Calculated properties

* protonolysis reaction AlH(CH3)2(g) + CH3SH(g) → Al(CH3S)(CH3)2(g) + H2(g): ωB97X-D3(BJ) Al-S bond length in the first product (bond formed by the reaction) 2.18 angstrom, Al-S Mayer BO (bond formed, product 1) 1.20, Al Hirshfeld charge (first product) 0.52 e, H–H bond distance (new bond, second product) 0.76 angstrom, Mayer bond order of the newly formed hydrogen–hydrogen bond in the second product 1.00